Computed values

compound & symmetry & method & net spin moment [Bohr magnetons per atom] \\
\hline
ZrMn4Al & F-43m & r2SCAN meta-GGA & 0.0 \\
inverse perovskite Ti3InN & - & r2SCAN meta-GGA & 0.0 \\
Tl3Mn2NpSe6 & C2/m & r²SCAN+rVV10 & 1.0 \\
HfTiNi2Ge4 & P4mm & r2SCAN meta-GGA & 0.1 \\
Mn3Ir4Al & Pmmm & r2SCAN meta-GGA & 0.0 \\
C4H10Cl2CuN2O4 & C2/c & r²SCAN+rVV10 & 0.0 \\
CsCuI2Cl6 & P-1 & r²SCAN+rVV10 & 0.0 \\
YMnCo & Imma & r2SCAN meta-GGA & 1.3 \\
Rb3Na2HgF9 & P-3m1 & r2SCAN meta-GGA & 0.1 \\
Ti2Pt3Ga & P2/m & r2SCAN meta-GGA & 0.0 \\
Np2BrCl8 & C2/m & r²SCAN+rVV10 & 0.5 \\
FeGaTeO6 & P-31c & r²SCAN+U & 0.0 \\
Li4CuPu3S8 & R-3m & r2SCAN meta-GGA & 0.8 \\
ZrFe5Ga7 & Imm2 & r2SCAN meta-GGA & 0.9 \\
ZnCrSi4O10 & P4/ncc & r²SCAN+U & 0.0 \\
Cs2CoPd3F12 & P-1 & r²SCAN+U & 0.3 \\